DFT results

tetragonal Mg1 O9 V4 (space group P4/n, no. 85), neutral vanadium monovacancy, V-rich by r2SCAN+U => formation energy 5.19 eV
orthorhombic As2 Pd4 Rb1 (space group Cmmm, no. 65) by DFT-r2SCAN => formation energy -0.43 eV per atom
tetragonal In3 Zn1 Zr2 (space group I4_1md, no. 109) by DFT-r2SCAN => calculated band gap 0.00 eV
orthorhombic Li1 N8 Ti7 (space group Pmmm, no. 47), neutral N monovacancy, N-rich by DFT-r2SCAN => formation energy 2.99 eV